Computed values

* MnAs$_{2}$O$_{6}$ in P$\bar{3}$1m: Boltzmann equation in the hybrid HSE06 share of the lattice thermal conductivity that is tunnelling between modes at 300 K by the Boltzmann equation in HSE06 2.19 %, mean width of the phonons, as a share of their frequency, in HSE06 at 300 K 1.0 %